Calculated properties

| Crystal | System | Functional | Remark | Change in adsorption energy from the clean surface (positive if weaker) [eV] |
|---|---|---|---|---|
| RuCp2 adsorbed on Al-terminated RuAl(100) precovered with 22.3 Ru per nm² | surface cell area 1.61 nm² | RPBE//rev-vdW-DF2 | the same calculation in rev-vdW-DF2 missed its lab check on clean surfaces; it may split as it lands; the search may have missed a lower arrangement of the layer; it binds differently on the clean surface | -3.29 |
| chemisorbed H atom on cyclopentadienyl-modified Mo(110) (1.7 ligands/nm²) | surface cell area 1.75 nm² | optB88-vdW//rev-vdW-DF2 | the same calculation in rev-vdW-DF2 missed its lab check on clean surfaces; the clean surface's cell may differ in width | 0.02 |
| Ir(EtCp)(cod) adsorbed on Ir(111) precovered with 7.4 O per nm² | 1.61 nm² cell, cod: 1,5-cyclooctadiene | rev-vdW-DF2 | this method missed its lab check on clean surfaces; includes a transfer of charge that depends on the cell, and is probably overstated; it binds differently on the clean surface | -0.01 |
| Rh(CH₂CHCH₂)₃ adsorbed on Rh(111) with a precoverage of 3.2 CH₂CHCH₂ nm⁻² | surface cell area 1.57 nm² | rev-vdW-DF2 | this method missed its lab check on clean surfaces; it may split as it lands; it binds differently on the clean surface | 0.85 |
| RuO₄ adsorbed on Ru(0001) with a precoverage of 5.9 NH nm⁻² | surface cell area 1.02 nm² | optB88-vdW//rev-vdW-DF2 | the same calculation in rev-vdW-DF2 missed its lab check on clean surfaces; an adsorbed state may be short-lived; it may split as it lands; a ligand has nearly left the adsorbed molecule | 0.67 |
| HCl* on Ni/Si-terminated NiSi(111) precovered with 10.4 O*/nm² | surface cell area 1.16 nm² | rev-vdW-DF2 | this method missed its lab check on clean surfaces; the surface itself rearranges; the layer rearranges into a lower form than its reference; the layer has a lower arrangement that the search missed; the search may have missed a lower arrangement of the layer; may include a further rebuilding of the surface; it binds differently on the clean surface | -0.04 |
| SiCl2SiCl3 adsorbed on Si-terminated CoSi2(111) precovered with 2.0 Co(Cp) per nm² | surface cell area 1.49 nm² | r²SCAN+rVV10//rev-vdW-DF2 | the same calculation in rev-vdW-DF2 missed its lab check on clean surfaces; the clean surface's cell may differ in width | -0.43 |
| atomic Ti adsorbed on Si-terminated C54-TiSi2(111) precovered with 2.2 Ti(Cp) per nm² | surface cell area 1.82 nm² | RPBE//rev-vdW-DF2 | the same calculation in rev-vdW-DF2 missed its lab check on clean surfaces; the program warned about an electronic state; the clean surface's cell may differ in width | 0.44 |